| formula | symmetry | functional | effective valence band density of states (300 K) [per cm³] | valence-band separation Ev1 − Ev2 within the VBM spin channel [eV] | splitting between the highest spin-up and highest spin-down valence states [eV] |
|---|---|---|---|---|---|
| cubic GdNaCs2I6 | Fm-3m | r²SCAN+rVV10 | 2.7e+20 | 0.00 | 0.01 |